First-principles data

When the magnesium gallium sulfide Mg2Ga2S5 (P-3m1) is calculated with r2SCAN+D3(BJ), the directionally averaged hole effective mass (harmonic mean) is 0.839 m0. When the cesium rubidium cadmium fluoride CsRb2CdF5 (Immm) is calculated with DFT (r2SCAN) (remark: doubtful), the directionally averaged hole effective mass (harmonic mean) is 1.971 m0. We ran r2SCAN+D3(BJ) on a freestanding sheet of Bi2Sb4Se3Te6 (Cm) (1 layer thick) (remark: doubtful) and found that its directionally averaged hole effective mass (harmonic mean) is 0.443 m0. When Ge2SeTe (R3m) is calculated with SCAN (remark: doubtful), the directionally averaged hole effective mass (harmonic mean) is 0.106 m0.